Computed values

- HfTiAsP(11-20) surface (P-3m1), 5.4 Å thick layer: HSE06 density of states within about 0.2 eV of the Fermi energy 0.317 states/eV per atom
- RhCo(001) surface (P2/m), 18.9 Å thick layer: PBEsol density of states within about 0.2 eV of the Fermi energy 1.526 states/eV per atom, spin polarisation near the Fermi level -16.61 %, maximum spin magnetic moment on a single atom 1.811 μB
- Sr2Cu(010) surface (Pnma), 8.6 Å thick layer: r2SCAN density of states within about 0.2 eV of the Fermi energy 0.831 states/eV per atom
- Sr3InO(10-10) surface (P63/mmc), 12.6 Å thick layer: PBEsol density of states within about 0.2 eV of the Fermi energy 0.825 states/eV per atom
- PdNi4Cu4 (I4/mmm): HISS density of states within about 0.2 eV of the Fermi energy 0.238 states/eV per atom, spin polarisation near the Fermi level -17.49 %, maximum spin magnetic moment on a single atom 0.956 μB
- C40 TaSi2 (P6422), (11-20) surface, 5.6 Å film: PBEsol density of states within about 0.2 eV of the Fermi energy 0.638 states/eV per atom
- ScHf3C2S2(11-20) surface (P3m1), 5.0 Å thick layer: r2SCAN density of states within about 0.2 eV of the Fermi energy 0.646 states/eV per atom
- Y5Ag(110) surface (P4/mmm), 10.0 Å thick layer: HISS density of states within about 0.2 eV of the Fermi energy 1.406 states/eV per atom
- Ca3Ni4In4(001) surface (I-43m), 7.7 Å thick layer: r2SCAN density of states within about 0.2 eV of the Fermi energy 0.688 states/eV per atom
- CaLaPd2As2(11-20) surface (P-3m1), 6.4 Å thick layer: HSE06 density of states within about 0.2 eV of the Fermi energy 0.566 states/eV per atom
- BaIr2Sn2 (P4/nmm): TASK density of states within about 0.2 eV of the Fermi energy 0.482 states/eV per atom
- CrAu8Ag2(100) surface (P-1), 9.8 Å thick layer: r2SCAN (remark: not the ground state) density of states within about 0.2 eV of the Fermi energy 0.334 states/eV per atom, spin polarisation near the Fermi level -1.44 %, maximum spin magnetic moment on a single atom 3.905 μB
- Ga3N2P (P3m1): HSE12 density of states within about 0.2 eV of the Fermi energy 0.035 states/eV per atom
- Y3AgAl3Ge2(10-10) surface (P-62m), 12.1 Å thick layer: PBEsol (remark: doubtful) density of states within about 0.2 eV of the Fermi energy 0.494 states/eV per atom
- SrCoSi (P4/nmm), (100) surface, 7.7 Å film: r2SCAN+rVV10 density of states within about 0.2 eV of the Fermi energy 0.844 states/eV per atom
- BaCu(11-20) surface (R-3m), 8.7 Å thick layer: PBEsol density of states within about 0.2 eV of the Fermi energy 0.777 states/eV per atom